{"formula": "aluminum nitride", "case": "silver-for-aluminum substitution, charge 0, spin 1, about C1 symmetry, nucleus: Al with 4 N at 1.87 to 1.89 Å, 1.87 Å from the atom with the most spin, the lower in axial coupling's size of 2 such", "xc": "hybrid DFT (HSE06)", "remark": "the isotropic part lacks core polarization", "²⁷Al isotropic hyperfine coupling constant [MHz]": -9.24, "²⁷Al anisotropic hyperfine constant b (A∥ = a + 2b) [MHz]": 0.27}
{"formula": "α-aluminum oxide", "sg": "R3̄c", "case": "carbon–yttrium complex (C(O)–Y(Al)), charge +3, spin 1/2, about C1 symmetry, nucleus: Al with 5 O at 1.83 to 1.99 Å and 1 C at 2.19 Å, 2.19 Å from the atom with the most spin", "xc": "r2SCAN on HSE06 geometries", "remark": "the isotropic part lacks core polarization", "²⁷Al isotropic hyperfine coupling constant [MHz]": 3.19, "²⁷Al anisotropic hyperfine constant b (A∥ = a + 2b) [MHz]": 4.48}
{"formula": "hafnia", "sg": "Pca2₁", "case": "aluminum–nitrogen complex (Al(Hf)–N(O)), charge -1, spin 1/2, on the O site with 3 Hf at a mean 2.10 Å, about C1 symmetry, nucleus: Al with 5 O at 1.92 to 2.09 Å and 1 N at 1.97 Å, part of the defect, 1.97 Å from the atom with the most spin", "xc": "PBEsol on HSE06 geometries", "remark": "the electron may be partly the host's own; the isotropic part lacks core polarization", "²⁷Al isotropic hyperfine coupling constant [MHz]": -35.5, "²⁷Al anisotropic hyperfine constant b (A∥ = a + 2b) [MHz]": 0.89}
{"formula": "monoclinic zirconium dioxide", "case": "aluminum–carbon complex (Al(Zr)–C(O)), charge 0, spin 1/2, on the O site with 3 Zr at a mean 2.09 Å, about C1 symmetry, nucleus: Al with 3 O at 1.78 to 1.89 Å and 1 C at 1.95 Å, part of the defect, 1.95 Å from the atom with the most spin", "xc": "DD-PBE0 on HSE06 geometries", "remark": "this charge is never the stable one; the isotropic part lacks core polarization", "²⁷Al isotropic hyperfine coupling constant [MHz]": -32.6, "²⁷Al anisotropic hyperfine constant b (A∥ = a + 2b) [MHz]": 1.86}
{"formula": "low quartz (silica)", "case": "aluminum–sodium complex (Al(Si)–Naᵢ), charge -1, spin 1/2, about C1 symmetry, nucleus: Al with 4 O at 1.71 to 1.78 Å, part of the defect, 3.24 Å from the atom with the most spin", "xc": "r2SCAN on HSE06 geometries", "remark": "this charge is never the stable one; the isotropic part lacks core polarization", "²⁷Al isotropic hyperfine coupling constant [MHz]": 1.48, "²⁷Al anisotropic hyperfine constant b (A∥ = a + 2b) [MHz]": -0.26}
{"formula": "HZO", "sg": "Pc", "case": "aluminum–tungsten complex (Al(Zr)–W(Hf)), polar orthorhombic phase, Hf and Zr in alternate (001) planes, charge -3, spin 1, about C1 symmetry, nucleus: Al with 6 O at 1.83 to 2.09 Å, part of the defect, 3.66 Å from the atom with the most spin", "xc": "DD-PBE0 on HSE06 geometries", "remark": "the isotropic part lacks core polarization", "²⁷Al isotropic hyperfine coupling constant [MHz]": 13.8, "²⁷Al anisotropic hyperfine constant b (A∥ = a + 2b) [MHz]": 0.88}
{"formula": "wurtzite GaN", "sg": "P63mc", "case": "Al on Ga's site next to Zn on Ga's site, charge 0, spin 1/2, about C1 symmetry, nucleus: Al with 4 N at 1.86 to 1.91 Å, part of the defect, 3.83 Å from the atom with the most spin", "xc": "r2SCAN on HSE06 geometries", "remark": "the isotropic part lacks core polarization", "²⁷Al isotropic hyperfine coupling constant [MHz]": -2.85, "²⁷Al anisotropic hyperfine constant b (A∥ = a + 2b) [MHz]": 0.16}
{"formula": "antiferrodistortive STO", "case": "aluminum–vacancy complex (Al(Ti)–V(O)), charge +2, spin 1/2, on the O site with 4 Sr and 2 Ti at a mean 2.49 Å, about C1 symmetry, nucleus: Al with 5 O at 1.78 to 1.85 Å, part of the defect, 1.84 Å from the atom with the most spin", "xc": "DD-PBE0 on HSE06 geometries", "remark": "some of the distortion may be the host's own; the isotropic part lacks core polarization", "²⁷Al isotropic hyperfine coupling constant [MHz]": -28.4, "²⁷Al anisotropic hyperfine constant b (A∥ = a + 2b) [MHz]": -0.81}
{"formula": "cubic diamond (carbon)", "case": "aluminum–boron complex (Al(C)–B(C)), charge +1, spin 1/2, about Cs symmetry, nucleus: Al with 3 C at 1.80 to 1.84 Å and 1 B at 1.92 Å, part of the defect, 1.84 Å from the atom with the most spin", "xc": "PBEsol on HSE06 geometries", "remark": "probably depends on the cell's size; the isotropic part lacks core polarization", "²⁷Al isotropic hyperfine coupling constant [MHz]": -18.7, "²⁷Al anisotropic hyperfine constant b (A∥ = a + 2b) [MHz]": 14.0}
{"formula": "h-boron nitride", "case": "aluminum–nitrogen complex (Al(B)–N(B)), at the measured lattice, charge +1, spin 1/2, about C1 symmetry, nucleus: Al with 4 N at 1.74 to 2.04 Å, part of the defect, 2.75 Å from the atom with the most spin", "xc": "DD-PBE0 on HSE06 geometries", "remark": "the isotropic part lacks core polarization", "²⁷Al isotropic hyperfine coupling constant [MHz]": 11.1, "²⁷Al anisotropic hyperfine constant b (A∥ = a + 2b) [MHz]": 1.77}
{"formula": "sinoite (disilicon dinitride oxide)", "case": "aluminum–boron complex (Al(Si)–B(Si)), charge -1, spin 1/2, about C1 symmetry, nucleus: Al with 1 O at 1.71 Å and 3 N at 1.80 to 1.90 Å, part of the defect, 1.9 Å from the atom with the most spin", "xc": "PBEsol on HSE06 geometries", "remark": "the isotropic part lacks core polarization", "²⁷Al isotropic hyperfine coupling constant [MHz]": -18.6, "²⁷Al anisotropic hyperfine constant b (A∥ = a + 2b) [MHz]": 0.41}